Calculated properties

Si(100)-(2×1):H with one H per dimer Si atom, one impact of a neutral 5 eV H atom, incident along the normal, on a line that passes 1.92 Å from Si 1.2 Å below the top and 0.14 Å from Si 2.5 Å below the top, slab at 0 K, at the moment of the greatest force on the projectile / r2SCAN+rVV10 on r2SCAN geometries (remark: not checked against measurements; one trajectory, not a mean) / E_pot relative to the resting slab plus the isolated projectile: 4.55 eV
amorphous Ga-Zn oxide (Ga:Zn = 1:2), O atom (bonded to 1 Ga and 2 Zn; 3.08 Å from the defect) at an O vacancy holding one H (charge +1; as H on metal; the missing O was bonded to 1 Ga and 3 Zn; nearest metals Zn at 1.8 Å, Zn at 1.9 Å, Zn at 2.8 Å, Ga at 3.0 Å and Zn at 3.2 Å) / LAK on r2SCAN geometries (remark: such values missed their lab check; a learned potential made the glass; includes a lasting rearrangement of the glass; the sign means little, as η is near 1) / ¹⁷O quadrupolar coupling constant C_Q: 3.63 MHz
Ba,W co-doped antipolar orthorhombic Pbca ZrO2 with 6.25% Ba and 6.25% W on the cation sites, stress-free, one quasi-random Zr28Ba2W2O64 cell / r2SCAN+rVV10 (remark: not checked against measurements) / ΔE relative to the polar Pca2_1 phase: -9.8 meV per formula unit
single Ag impurity atom in glassy SiO2 with 1 OH group to 6 Si, charge +1, mean over cells / r2SCAN+rVV10 on r2SCAN geometries (remark: not checked against measurements; the glass is a bond-switching model) / diffusion barrier for 10 Å of travel starting at the global-minimum site: 0.68 eV
protonolysis reaction WF3I3(g) + HI(g) → WF2I4(g) + HF(g) / transition-state theory with Eckart tunneling on ωB97M-V//ωB97X-D3(BJ) (remark: this method missed its lab check on rates) / base-10 logarithm of the limiting high-pressure rate constant k∞ in cm³ molecule⁻¹ s⁻¹ at 100 °C: -25.8 / base-10 logarithm of the limiting high-pressure rate constant k∞ in cm³ molecule⁻¹ s⁻¹ at 200 °C: -23.4 / base-10 logarithm of the limiting high-pressure rate constant k∞ in cm³ molecule⁻¹ s⁻¹ at 300 °C: -21.8 / base-10 logarithm of the limiting high-pressure rate constant k∞ in cm³ molecule⁻¹ s⁻¹ at 400 °C: -20.6
otherwise clean AlN(10-10), reaction SiH4(g) + NH2* → NH(SiH3)* + H2(g) (exchange with a surface group; the two bonds swap partners) at a surface Al atom, a neighbouring N bears H, 1.23 nm² cell / r2SCAN+rVV10 (remark: other bonds change too) / Si-N internuclear distance across the new bond in the optimized product structure: 1.68 Å
Sr-Hf co-doped wurtzite AlN with 12.5% Sr and 12.5% Hf on the cation sites, stress-free, one quasi-random Al36Sr6Hf6N48 cell / DFT (r2SCAN) (remark: the same calculation in r2SCAN+rVV10 missed its lab check) / electromechanical coupling coefficient k_t²: 5.7 %
Ga2O3 in the amorphous state, reaction Ga-O + NH3 → Ga-NH2 + H-O of one molecule with one Ga-O bond, at one 1.84 Å bond picked as typical, with the attacked Ga bonded to 4 O, and the leaving O to 3 Ga at angles of 114° and 114° to the bond / r2SCAN on r2SCAN+rVV10 geometries (remark: barely checked against measurements; a learned potential made the glass; other bonds change too; probably about 0.2 eV too low, to judge by coupled cluster on molecules; the search is unsure in glasses with a metal; the attacked bond doesn't fully break; includes a lasting rearrangement of the glass) / energy of the transition state with respect to the separated reactants (free molecule and glass): 2.83 eV